Calculated properties

Compound, Symmetry, System, Functional, Remark, Result
Sr3Te2S, "I4/mmm, No. 139", -, r²SCAN+rVV10, -, 1D u_rms(Sr) at 298 K 0.111 Å; 1D u_rms(Te) at 298 K 0.098 Å; 1D u_rms(S) at 298 K 0.117 Å
Ca3ZnO4, "Pmn21, No. 31", valence-band holes, r²SCAN with spin–orbit coupling, -, largest ratio of power factor to scattering time at 300 K 30 ×10¹⁰ W/(m K² s); largest ratio of power factor to scattering time at 600 K 41 ×10¹⁰ W/(m K² s); largest ratio of power factor to scattering time at 900 K 45 ×10¹⁰ W/(m K² s)
manganese(II) titanate-II, -, -, r²SCAN+U, -, maximum phonon wavenumber 773 cm-1; mean phonon frequency 352 cm-1; equivalent Debye temperature for the first phonon frequency moment 675 K; widest phononic band gap 94 cm-1; zero-point vibrational energy 65.4 meV/atom; specific isochoric heat capacity c_v at T = 298 K 0.642 J g⁻¹ K⁻¹
HgSnS, "P21/m, No. 11", valence-band holes, r²SCAN with spin–orbit coupling, "The undoped crystal's own electrons and holes change the coefficient by 10 μV/K or more up to 10²⁰ per cm³ at 300 K, up to 10²⁰ at 600 K and up to 10²⁰ at 900 K, and the second set's often at heavier doping and lower temperature too. Those values hang on the overlap, and on giving electrons and holes the same relaxation time. r2SCAN can close a real gap. HSE06 gives these bands no gap", "S (600 K, doping 1e+18 cm⁻³) 49 uV/K; S (600 K, doping 1e+19 cm⁻³) 53 uV/K; S (600 K, doping 1e+20 cm⁻³) 78 uV/K; S (600 K, doping 1e+21 cm⁻³) 37 uV/K"
skutterudite iridium triphosphide, -, -, r²SCAN, -, average ħω_LO 40 meV
Zn2WMoN4, "P-6m2, No. 187", -, r²SCAN, signs depend on the cell's orientation, piezoelectric coefficient d22 0.9 pC/N
BaLaAgTe3, Cmcm, -, r²SCAN and r²SCAN+rVV10, -, high-frequency dielectric constant 7.56; ionic part of the relative permittivity 7.32; refractive index n 2.75; birefringence 0.131; R (below E_g) 0.218; electronic polarizability 33.6 Å³ per formula unit
Sb2F7, "P21/m, No. 11", valence-band holes, HSE06 with spin–orbit coupling, -, "S (900 K, doping 1e+18 cm⁻³) 767 uV/K; S (900 K, doping 1e+19 cm⁻³) 569 uV/K; S (900 K, doping 1e+20 cm⁻³) 372 uV/K; S (900 K, doping 1e+21 cm⁻³) 186 uV/K"